Simulation summary

formula  space group  method  remark  highest zone-center phonon frequency [cm⁻¹]
IO4Y3  P4/mmm, no. 123  MACE-MPA-0 (machine-learned potential)  without LO-TO splitting  543